Task: estimate the r2SCAN+rVV10 result for a freestanding Hf₀.₅Zr₀.₅O₂ membrane with (101) faces and 8 cation layers, derived from the polar oIII polymorph (Pca2_1) (polar axis c, Hf and Zr in alternate planes, with 1 × (O²⁻ added on the positive face and O²⁻ taken off on the negative face) per 37 Å² cell) (remark: not checked against measurements; it may have no barrier to the lower form; only metastable).
Answer: mean bond distance from O to its 2 nearest-neighbor cations at the surface the polarization points toward 2.04 Å, mean Bader charge qB of μ_2-O at the surface on the positive side of the polarization -1.28 e, mean bond distance from O to its 3 nearest-neighbor cations at the surface the polarization points toward 2.10 Å and mean Bader charge qB of μ_3-O at the surface on the positive side of the polarization -1.28 e

Q: What does r2SCAN+rVV10 give for a free-standing (011) film of 8 cation layers cut from polar orthorhombic (Pca21) HfO2 (polar axis c, with 1 × (3 O replaced by 2 N) on each face per 37 Å² cell) (remark: not checked against measurements)?
A: The average bond length d_avg of O coordinated to 2 metal atoms at the surface with negative polarization charge is 2.03 Å, the mean Bader charge qB of oxygen with 2 cation neighbours at the negatively polarised face is -1.32 e, the average bond length d_avg of O coordinated to 3 metal atoms at the surface with negative polarization charge is 2.11 Å and the mean Bader charge qB of oxygen with 3 cation neighbours at the negatively polarised face is -1.32 e.

Task: estimate the r2SCAN+rVV10 result for a free-standing (112̄0)-cut membrane of corundum-structured Al₂O₃ (R3̄c) comprising 5 cationic layers (indices based on a 4.8 × 4.8 × 13.0 Å unit cell, bare surfaces) (remark: not checked against measurements).
Answer: average bond length of 2-fold coordinated surface O 1.72 Å, average q_Bader of surface O bound to 2 cations -1.62 e, average bond length of 3-fold coordinated surface O 1.84 Å, average q_Bader of surface O bound to 3 cations -1.65 e, average bond length of 4-fold coordinated surface O 1.96 Å and average q_Bader of surface O bound to 4 cations -1.68 e

Q: What does r2SCAN+rVV10 give for a freestanding ZrO₂ membrane with (011) faces and 8 cation layers, derived from the polar oIII polymorph (Pca2_1) (polar c axis, -1.5% in-plane biaxial strain, 1 OH⁻ on the P+ face and 1 H⁺ on the P− face per 37 Å²) (remark: not checked against measurements)?
A: The mean bond distance from O to its 2 nearest-neighbor cations at the surface the polarization points toward is 1.98 Å, the mean Bader charge qB of μ_2-O at the surface on the positive side of the polarization is -1.26 e, the mean bond distance from O to its 3 nearest-neighbor cations at the surface the polarization points toward is 2.10 Å, the mean Bader charge qB of μ_3-O at the surface on the positive side of the polarization is -1.30 e, the mean metal–OH distance for OH bonded to 1 metal atom at the positive polar face is 1.94 Å and the mean net charge from Bader analysis of OH with 1 cation neighbour on the polarisation's positive face is -0.64 e.

Task: estimate the r2SCAN+rVV10 result for a substrate-free SnO₂ film (tetragonal rutile, P42/mnm) with (100) orientation and 6 layers of cations (lateral cell dimensions optimized, as-cut areas used, no adsorbates) (remark: not checked against measurements).
Answer: average bond length of 2-fold coordinated surface O 1.99 Å, average q_Bader of surface O bound to 2 cations -1.16 e, average bond length of 3-fold coordinated surface O 2.09 Å and average q_Bader of surface O bound to 3 cations -1.28 e

Task: estimate the r2SCAN+rVV10 result for a substrate-free TiO₂ film (tetragonal rutile, P42/mnm) with (001) orientation and 3 layers of cations (adsorbates: none, symmetry: constrained) (remark: not checked against measurements; keeps its phase only while its symmetry is held).
Answer: average bond length of 2-fold coordinated surface O 1.93 Å and average q_Bader of surface O bound to 2 cations -1.15 e